* Ir$_{2}$NiYB (P4/mmm): r²SCAN electron occupation of the 2p subshell per boron atom 2.7, centre of gravity of the occupied B 2p states with respect to the Fermi energy -5.19 eV
* Ag$_{3}$Y$_{3}$Ge$_{2}$Si (P-62m): r²SCAN electron occupation of the 4p subshell per germanium atom 3.3, centre of gravity of the occupied Ge 4p states with respect to the Fermi energy -2.51 eV, electron occupation of the 3p subshell per silicon atom 3.4, centre of gravity of the occupied Si 3p states with respect to the Fermi energy -2.78 eV
* Ni$_{5}$CoFe$_{2}$ (Pbam): r²SCAN electron occupation of the 3d subshell per iron atom 6.6, centre of gravity of the occupied Fe 3d states with respect to the Fermi energy -3.56 eV, electron occupation of the 3d subshell per cobalt atom 7.8, centre of gravity of the occupied Co 3d states with respect to the Fermi energy -2.51 eV, electron occupation of the 3d subshell per nickel atom 8.8, centre of gravity of the occupied Ni 3d states with respect to the Fermi energy -2.41 eV
* AgNiTi (I4mm): r²SCAN electron occupation of the 3d subshell per titanium atom 2.9, centre of gravity of the occupied Ti 3d states with respect to the Fermi energy -2.20 eV, electron occupation of the 3d subshell per nickel atom 8.9, centre of gravity of the occupied Ni 3d states with respect to the Fermi energy -2.15 eV, electron occupation of the 4d subshell per silver atom 9.7, centre of gravity of the occupied Ag 4d states with respect to the Fermi energy -5.61 eV
* SnPd$_{2}$CaSb (P4/nmm): r²SCAN electron occupation of the 4d subshell per palladium atom 9.4, centre of gravity of the occupied Pd 4d states with respect to the Fermi energy -3.39 eV, electron occupation of the 5s subshell per tin atom 1.4, centre of gravity of the occupied Sn 5s states with respect to the Fermi energy -7.67 eV, electron occupation of the 5p subshell per tin atom 2.9, centre of gravity of the occupied Sn 5p states with respect to the Fermi energy -3.17 eV
* SnAl$_{2}$FeO$_{6}$ (P1): r2SCAN+U electron occupation of the 3d subshell per iron atom 6.2, DOS-weighted average of E − E$_{VBM}$ over occupied Fe 3d states -3.35 eV, electron occupation of the 3p subshell per aluminum atom 0.7, DOS-weighted average of E − E$_{VBM}$ over occupied Al 3p states -5.95 eV, electron occupation of the 5s subshell per tin atom 0.6, DOS-weighted average of E − E$_{VBM}$ over occupied Sn 5s states -8.41 eV
* Sc6FeTe2 (P-62m): r²SCAN electron occupation of the 3d subshell per scandium atom 2.0, centre of gravity of the occupied Sc 3d states with respect to the Fermi energy -1.49 eV, electron occupation of the 3d subshell per iron atom 6.8, centre of gravity of the occupied Fe 3d states with respect to the Fermi energy -2.43 eV, electron occupation of the 5s subshell per tellurium atom 1.7, centre of gravity of the occupied Te 5s states with respect to the Fermi energy -12.90 eV
* Y4Ru2Ag (R-3m): r²SCAN electron occupation of the 4d subshell per yttrium atom 2.0, centre of gravity of the occupied Y 4d states with respect to the Fermi energy -1.74 eV, electron occupation of the 4d subshell per ruthenium atom 7.6, centre of gravity of the occupied Ru 4d states with respect to the Fermi energy -1.65 eV, electron occupation of the 4d subshell per silver atom 9.7, centre of gravity of the occupied Ag 4d states with respect to the Fermi energy -5.51 eV
* InLa$_{3}$O$_{6}$ (Cmc2$_{1}$): r²SCAN electron occupation of the 5d subshell per lanthanum atom 1.1, DOS-weighted average of E − E$_{VBM}$ over occupied La 5d states -1.74 eV, electron occupation of the 4f subshell per lanthanum atom 0.2, DOS-weighted average of E − E$_{VBM}$ over occupied La 4f states -0.89 eV, electron occupation of the 5s subshell per indium atom 0.6, DOS-weighted average of E − E$_{VBM}$ over occupied In 5s states -4.26 eV
* TaFrN$_{2}$ (I-42d): r²SCAN electron occupation of the 5d subshell per tantalum atom 2.9, DOS-weighted average of E − E$_{VBM}$ over occupied Ta 5d states -3.11 eV, electron occupation of the 2p subshell per nitrogen atom 4.2, DOS-weighted average of E − E$_{VBM}$ over occupied N 2p states -2.26 eV
* SnGa (Cmcm): r²SCAN electron occupation of the 4s subshell per gallium atom 1.2, centre of gravity of the occupied Ga 4s states with respect to the Fermi energy -5.61 eV, electron occupation of the 4p subshell per gallium atom 1.8, centre of gravity of the occupied Ga 4p states with respect to the Fermi energy -4.20 eV, electron occupation of the 5s subshell per tin atom 1.5, centre of gravity of the occupied Sn 5s states with respect to the Fermi energy -6.90 eV
* C$_{12}$H$_{16}$Cl$_{3}$N$_{8}$Ru (C2/c): r2SCAN+rVV10 electron occupation of the 4d subshell per ruthenium atom 6.5, DOS-weighted average of E − E$_{VBM}$ over occupied Ru 4d states -2.29 eV, electron occupation of the 2p subshell per carbon atom 2.7, DOS-weighted average of E − E$_{VBM}$ over occupied C 2p states -6.09 eV, electron occupation of the 2p subshell per nitrogen atom 3.6, DOS-weighted average of E − E$_{VBM}$ over occupied N 2p states -6.64 eV